DFT results

r²SCAN gives Sn5C (P-3m1) a mean atomic volume of 32.5 Å^3/atom. r²SCAN+rVV10 gives BiScO2 (P-1) a ρ of 7.18 g/cc, a decomposition energy (negative if stable) of 89 meV per atom, a cohesion energy of 5.75 eV per atom and an electronic density of states at the Fermi level N(EF) of 0.06 per eV per atom. r²SCAN gives Sr2WO4S (P-1) a mean atomic volume of 18.3 Å^3/atom. r²SCAN+U predicts that La2VO5 (P-1) has a ρ of 5.51 g/cc and a decomposition energy (negative if stable) of 98 meV per atom.